Computed values

LDA gives InGaP2 [P3m1, No. 156] (P3m1-type order, 50% pairs of dissimilar atoms) an atomic volume of 22 Å3/atom.

WC predicts that Pb2SnTiO6 [Amm2, No. 38] has an atomic volume of 13 Å3/atom.

LDA gives Nb3Mo3Co7 [R3m, No. 160] (+2% strain applied along the [0001] axis) an atomic volume of 13 Å3/atom.

PBE+D3(BJ) predicts that Li5Cl4Br [I4/mmm, No. 139] has an atomic volume of 17 Å3/atom.